the gas-phase reaction Cu(hfac)(PH3) → Cu(hfac) + PH3, hfac: hexafluoroacetylacetonato by a collision-limit estimate on PBE0-D3(BJ) (remark: not checked against measurements) -> log10 of an upper bound on the high-pressure rate constant in s⁻¹ (200 °C) -0.3, log10 of an upper bound on the high-pressure rate constant in s⁻¹ (300 °C) 2.7, log10 of an upper bound on the high-pressure rate constant in s⁻¹ (400 °C) 4.7
gas-phase dissociative electron attachment e⁻ + Et2S → CH3CH2SCH2⁻ + CH3, parent molecule: diethyl sulfide by CCSD(T)//ωB97X-D3(BJ) (remark: not checked against measurements) -> thermochemical threshold energy at 0 K 2.83 eV
Al(N(CH3)2)(acac) adsorbed on Al/Rh-terminated RhAl(110), acac: acetylacetonate by rev-vdW-DF2 -> Al-N bond length within the adsorbate 1.93 Å, C-N bond length within the adsorbate 1.48 Å
H_i near the amorphous SiO2/amorphous InGaZnO4 interface, model 2, d = 3.5 Å from interface 2 into a-InGaZnO4, bonding: 1 O (q = +1), 1 Ga + 1 In (q = -1), E_F = VBM of a-InGaZnO4, reference: molecular H2 by HSE06 (remark: one site in one model; a charge may be bound only by the small cell; not checked against measurements) -> formation energy (charge 0) 3.09 eV
Te–La pair (neutral atoms, isolated), lowest-lying state found, measured from the free-atom dissociation limit by scalar-relativistic PBE0 (remark: not checked against measurements) -> interaction energy (1.4 Å apart) 75.28 eV, interaction energy (1.5 Å apart) 52.41 eV, interaction energy (1.6 Å apart) 36.34 eV, interaction energy (1.8 Å apart) 16.11 eV, interaction energy (2 Å apart) 4.832 eV, interaction energy (2.2 Å apart) -0.831 eV
Au6/W(110), minimum-energy piled-up or vertical arrangement by r²SCAN+rVV10 -> shortest Au-Au distance within the cluster 2.68 Å, shortest distance to a surface W atom 2.66 Å, net Bader charge on the cluster -2.53 e, net Hirshfeld spin moment on the cluster 0.0 μB, adhesion energy against the free cluster frozen in this shape (positive if bound) 14.96 eV
fluorinated MgO(111), with 13.1 bridging F per nm², band of the antisymmetric Mg-F stretch of F bonded to three Mg (mixed with the motion of the slab's own bonds; 15 modes per cell), A_cell = 0.9 nm² by PBEsol (remark: such values missed their lab check in r2SCAN+rVV10) -> harmonic wavenumber (intensity-weighted mean) 400 cm-1
a layer of atomic O on the Ru/Si-terminated CsCl-type RuSi(110) surface, 5.5 O atoms/nm² by BEEF-vdW on rescaled rev-vdW-DF2 geometries (remark: the same calculation in rev-vdW-DF2 missed its lab check on pure metals; the layer reconstructs the surface, and other reconstructions may be lower) -> mean adsorption energy per O atom (O taken from gaseous H2O minus H2, negative if exothermic) -0.19 eV
gas-phase dissociative electron attachment e⁻ + Si(iPr)4 → Si(iPr)3 + iPr⁻ by B2GP-PLYP-D3(BJ)//ωB97X-D3(BJ) (remark: not checked against measurements) -> thermochemical threshold energy at 0 K 3.77 eV
ordered Hf0.5Zr0.5O2 (Pc), gallium-for-hafnium substitution paired with the oxygen vacancy (Ga_{Hf}–V_{O}), ordered alloy, lowest-energy configuration for each charge state by HSE06 (remark: not checked against measurements) -> relaxation volume (charge -1, Fermi level at the valence band top) 1.4 Å³, relaxation volume (charge -1, Fermi level at the conduction band bottom) -0.4 Å³, slope of the formation energy with tensile biaxial strain in the (001) plane (charge -1, Fermi level at the valence band top) 24 meV/%, slope of the formation energy with tensile strain under uniaxial stress along [100] (charge -1, Fermi level at the valence band top) 7 meV/%
cyclo[C(CHCH3)CHCHCHCH]* on Ni-terminated δ-Ni2Si(100) (b < a < c setting) by detailed balance with unit sticking on RPBE//rev-vdW-DF2 (remark: the same calculation in rev-vdW-DF2 missed its lab check on binding energies) -> log10 of the desorption rate constant in s⁻¹ (200 °C) 7.0, log10 of the desorption rate constant in s⁻¹ (300 °C) 9.0, log10 of the desorption rate constant in s⁻¹ (400 °C) 10.4
an intermediate of the gas-phase ligand exchange NbF5 + Al(N(CH3)2)3 → Nb(N(CH3)2)F4 + Al(N(CH3)2)2F, singlet, with both the old and the new bonds by PBE0-D3(BJ)//ωB97X-D3(BJ) (remark: not checked against measurements) -> enthalpy at 298 K relative to the separated reactants -168.4 kJ/mol
CH4 adsorbed on Ir(211) by detailed balance with unit sticking on optB88-vdW//rev-vdW-DF2 (remark: the same calculation in rev-vdW-DF2 missed its lab check on binding energies) -> log10 of the desorption rate constant in s⁻¹ (200 °C) 11.6, log10 of the desorption rate constant in s⁻¹ (300 °C) 11.9, log10 of the desorption rate constant in s⁻¹ (400 °C) 12.0
WF6 adsorbed on fluorinated monoclinic ZrO2(-111), with 18.0 F per nm², coverage 0.75 per nm², intact by r²SCAN+rVV10 (remark: not checked against measurements; the surface is metastable, as it has a lower form) -> adsorption energy (negative if bound) -0.51 eV
H–Ge(100)(2×1) with one Ge–H bond per dimer atom, loss peak (mostly the Ge-H stretch of GeH bonded to three Ge) in the infrared difference spectrum (after less before, reacting groups only, field normal to the surface, 20 cm-1 line width) of the step Ge-H* + Hf(NEtMe)4 → Ge-Hf(NEtMe)3* + HNEtMe, A_cell = 1.3 nm² by r²SCAN+rVV10 (remark: the product may have lower forms) -> harmonic wavenumber 2067 cm-1
alpha-quartz SiO2, gallium-for-silicon substitution (Ga_{Si}), spin state with total moment 1 μB for defect charge 0 and 0 μB for defect charge -1 by HISS (remark: the carrier changes its orbital on the way; such barriers missed their lab check, and real ones can be far lower) -> Marcus capture barrier (hole capture at charge -1) 0.02 eV
gaseous BaS, name: barium monosulfide by binary-encounter-Bethe (BEB) theory on Hartree-Fock orbitals with an ωB97M-V threshold (remark: not checked against measurements; too low, as an outer core shell is left out) -> peak total electron-impact ionization cross section 14.8 Å², electron energy at the peak of the ionization cross section 36 eV
polar orthorhombic HfO2 (Pca21), carbon-for-oxygen substitution (C_{O}), charge +1, spin 1/2, on the O site with 4 Hf at a mean 2.18 Å, about C1 symmetry, nucleus: O with 3 Hf at 2.04 to 2.15 Å, 2.72 Å from the atom with the most spin by PBEsol on HSE06 geometries (remark: the electron may be partly the host's own) -> isotropic ¹⁷O hyperfine coupling a -7.56 MHz, axial ¹⁷O hyperfine coupling b (A∥ = a + 2b) -5.72 MHz, quadrupole coupling eQVzz/h of ¹⁷O 1.28 MHz, net spin on the atom (in its Voronoi cell) 0.041 electrons
gaseous AsFCl⁻, singlet, anion of: chlorofluoroarsenic by B2GP-PLYP-D3(BJ)//ωB97X-D3(BJ) -> electronic energy of the triplet relative to the singlet 0.08 eV
amorphous InGaZnO4 with 6.9×10¹⁴ OH/cm², reaction O-H* + Ru(EtCp)2 → O-Ru(EtCp)* + EtCpH (Ru(EtCp)2 = bis(ethylcyclopentadienyl)ruthenium) at a full inhibitor layer of (dimethylamino)trimethylsilane (bound by SiMe3(NMe2) + H* → SiC3H9* + C2H7N; 3.4 per nm²), surface cell area 1.16 nm², p = 10 Pa by transition-state theory on optB88-vdW//r²SCAN+rVV10 (remark: not checked against measurements; crowded by its periodic images; from a constrained structure, not a true saddle; one patch of a glass that a learned potential made; the final products' energy is unknown; the slab has a lower form; with estimated vibrations) -> log10 of the net rate per site in s⁻¹, ignoring competing reactions (150 °C) -51.7, log10 of the net rate per site in s⁻¹, ignoring competing reactions (250 °C) -42.1, log10 of the net rate per site in s⁻¹, ignoring competing reactions (350 °C) -35.6
initially bare α-Al2O3(0001), after adsorbing 7.3 HCl per nm², removal of one surface atom as AlCl3(g), 1.37 nm² cell by rev-vdW-DF2//r²SCAN+rVV10 (remark: not checked against measurements; a rebuilt layer, which a real surface needn't reach; an upper bound) -> removal energy (at the easiest site found, with any ligands taken from the surface) 1.06 eV
InP (F-43m), stretched along [100] with all other stress components relaxed to a constant 2 GPa hydrostatic tension, stress and strain in excess of their hydrostatic values by r²SCAN -> lowest phonon frequency (over a small supercell's wavevectors without the translations, negative if imaginary, at 30% tensile strain) 1.53 THz
4H-SiC, technetium-for-silicon substitution (Tc_{Si}), Si_h site, net magnetic moment 1 μB when the charge is 0 and 0 μB when it is -1 by HSE06 (remark: such energies were too low in their lab check) -> vertical emission energy if radiative (electron capture at charge 0) 0.49 eV, vertical photoionization energy (electron release from charge -1) 0.96 eV, vertical emission energy if radiative (hole capture at charge -1) 2.18 eV, vertical photoionization energy (hole release from charge 0) 2.65 eV
SiH* dissociation into H* and Si* on O-covered Mo(110) (10.7 O atoms nm⁻²), lateral cell area: 1.12 nm² by rev-vdW-DF2 (remark: this method missed its lab check on clean surfaces' barriers; the layer has a lower arrangement that the search missed; the barrier may be far too high, as the path may not begin at the reactant's lowest pose; the layer rearranges into a higher form than its reference, and a lower one may exist; the saddle is mainly another motion than the bond's breaking) -> activation barrier from the adsorbed reactant 0.54 eV, energy of the transition state less that on the clean surface, both relative to the gas 0.67 eV